HSE06 gives Si-site S in β-MoSi₂ (remark: this charge state isn't settled) a distance from the S atom to its nearest neighbour, Mo (charge +2) of 2.50 Å, a displacement of the S atom from the lattice site (charge +2) of 0.02 Å, a distance from the S atom to its nearest neighbour, Mo (charge 0) of 2.40 Å, a displacement of the S atom from the lattice site (charge 0) of 0.32 Å, a distance from the S atom to its nearest neighbour, Si (charge -2) of 2.32 Å and a displacement of the S atom from the lattice site (charge -2) of 0.48 Å.

r2SCAN+rVV10 predicts that the ligand transfer O* + SF4 → O-SF3* + F*, which hands F to a top Si atom (originally bonded to 4 O) on a-SiO₂ with 1.4 free OH/nm² (1.45 nm² cell) (remark: not checked against measurements; one patch of a glass that a learned potential made; other bonds change too; the site is in a strained three-membered ring; the surface is metastable, as it has a lower form) has a reaction energy (from the separated reactants to the product) of -1.81 eV.

r2SCAN predicts that the lanthanum magnesium silicide LaMgSi₂ [I4₁/amd] (r2SCAN structure) has a product ρλ of resistivity and mean free path (constant mean free path, along a) of 27.3 ×10⁻¹⁶ Ω m², a product ρλ of resistivity and mean free path (constant mean free path, along c) of 58.0 ×10⁻¹⁶ Ω m² and a product ρλ of resistivity and mean free path (constant mean free path, from the conductivity's mean over directions) of 33.1 ×10⁻¹⁶ Ω m².

r2SCAN+rVV10 gives the reaction [C4H9S]* + MoCl5 → Cl* + [C4H9S]MoCl4 at a full inhibitor layer of butanethiol (bound by BuSH + OH* → C4H9S* + H2O; 3.1 per nm²) on amorphous Ta₂O₅ surface with an OH density of 4.7 nm⁻² (1.27 nm² cell) (remark: not checked against measurements; in the adsorbed product the ligand only bridges to the surface; one patch of a glass that a learned potential made; other bonds change too; the slab has a lower form) a reaction energy (from the separated reactants to the adsorbed products) of -1.25 eV.

HSE06 on r2SCAN geometries gives interstitial H (charge 0; as H on metal; nearest metals In at 2.3 Å, Ga at 3.1 Å, In at 3.1 Å, Zn at 3.2 Å and In at 3.2 Å) in underdense amorphous InGaZnO₄ of density 5.24 g/cm³ (remark: not checked against measurements; a learned potential made the glass; this form is never the stable one in HSE06) a standard deviation of the whole ESR pattern from In, Ga and H hyperfine splittings of 33.5 mT, a standard deviation of the whole ESR pattern from In, Ga and H hyperfine splittings (without the nucleus that adds most) of 23.0 mT and a participation ratio of the spin (as a share of a cell of about 170 atoms) of 0.016.

scalar-relativistic ωB97M-V predicts that an isolated system of one neutral rubidium atom and one neutral rhenium atom (lowest electronic state found, spin-unrestricted) (remark: unlike r2SCAN's) has a net number of unpaired spins (1.6 Å apart) of 2 and a net number of unpaired spins (1.8 Å apart) of 2.

rev-vdW-DF2 gives Rh(CH₂CHCH₂)* → Rh* + CH₂CHCH₂* on the Rh(111) surface (remark: this method puts whole depositions too far uphill) a reaction energy (each species adsorbed separately) of 0.16 eV.

LAK on r2SCAN geometries predicts that an O atom (bonded to 2 Ga and 1 Zn at 1.84 to 2.03 Å) in amorphous indium gallium zinc oxide with an atomic ratio of In:Ga:Zn = 1:3:2 (defect-free, quenched sample 5) (remark: such values missed their lab check; a learned potential made the glass) has a quadrupole coupling C_Q of ¹⁷O of 3.61 MHz.

ωB97M-V/SMD//B3LYP-D4 gives TS1 (aqueous Si–O cleavage by HF₂⁻, Si(OH)₃-OSiH₃ cluster model of SiO₂) (3 further explicit waters, etchant at 1 mol/L, associative path; at this point: Si-F forms and H transfer) a Si-O Wiberg bond order (bond to the leaving group) of 0.63, an intrinsic atomic orbital charge on the central Si of 1.90 e, an intrinsic atomic orbital charge on the leaving O of -1.04 e and a Si-F Wiberg bond order (forming bond) of 0.23.

PBE0-D3(BJ)//ωB97X-D3(BJ) gives the gas-phase dissociative electron attachment e⁻ + SnH3(SiMe3) → SnH2(SiMe3) + H⁻ (remark: not checked against measurements) a thermochemical threshold energy at 0 K of 2.42 eV.

PBEsol + Boltzmann transport with a constant mean free path predicts that alpha-Ta₂C (r2SCAN structure) (remark: the same calculation in r2SCAN missed its lab check) has an ordinary weak-field Hall coefficient at 295 K (negative if electron-like) (field along a) of -16.0 ×10⁻¹⁰ m³/C, an ordinary weak-field Hall coefficient at 295 K (negative if electron-like) (field along c) of -13.2 ×10⁻¹⁰ m³/C and an ordinary weak-field Hall coefficient at 295 K (negative if electron-like) (averaged over directions) of -15.1 ×10⁻¹⁰ m³/C.

ωB97M-V//ωB97X-D3(BJ) predicts that the gas-phase dissociation Si(NMe2)2(OMe)⁺ → Si(NMe2)(OMe)⁺ + NMe2 (remark: not checked against measurements) has a dissociation energy at 0 K of 4.67 eV.

ωB97M-V//r2SCAN+rVV10 predicts that HfCl₄ on bare tetragonal rutile GeO₂(110) (coverage 0.93 per nm², intact) (remark: not checked against measurements; depends on the slab's thickness) has an adsorption energy (negative if bound) of -2.50 eV.

LAK predicts that F in place of O in the a-HfO₂ stack between W(110) electrodes, with an added 6.2 O/nm² (9.5 Å from the electrode's outer plane at interface 1, in the amorphous HfO2, at a site bonded to 4 Hf, 8.8×10¹³ per cm²) (remark: one site in one model) has a number of Bader electrons that the electrode gains from the defect of 0.43 and a Bader charge of the F atom of -0.82 e.

HSE06 predicts that an O atom (bonded to 1 Ga at 1.86 Å and 2 In at 2.15 to 2.34 Å; 2.8 Å from the defect's centre; 1.6 Å into the amorphous InGaZnO4 from the interface) at an O vacancy with added H (charge +1; 0.4 Å into the amorphous SiO2 from the interface) in a stack of amorphous SiO₂/amorphous InGaZnO₄ heterostructure (remark: one small model of the interface) has an intrinsic-atomic-orbital (IAO) charge of O (ground state) of -0.87 e.

ωB97M-V//ωB97X-D3(BJ) predicts that gas-phase fragmentation of the MoFCl₂⁻ anion to F⁻ and neutral MoCl₂ (remark: not checked against measurements) has a dissociation energy at 0 K of 4.02 eV.